formula  symmetry  case  method  remark  substitution energy E_sub [eV]
As2CdK4  R-3m  potassium-site calcium (10-fold site), 1 in 16  DFT (LDA)  doubtful: it includes the strain energy of another functional's geometry  -0.18